Computed values

1. amorphous InGaZnO$_4$ generated with a cooling rate of 3 K/ps, Ga atom (bonded to 4 O; 3.87 Å from the defect) at an O vacancy holding two H (charge +2; as one H on metal and a hydroxyl; the missing O was bonded to 2 In, 1 Ga and 1 Zn; nearest metals Ga at 1.9 Å, Zn at 2.1 Å, In at 2.3 Å, In at 2.5 Å and Zn at 3.3 Å): HSE06 on r2SCAN geometries (remark: such values missed their lab check; a learned potential made the glass) nuclear quadrupole coupling constant C_Q of ⁷¹Ga -18.5 MHz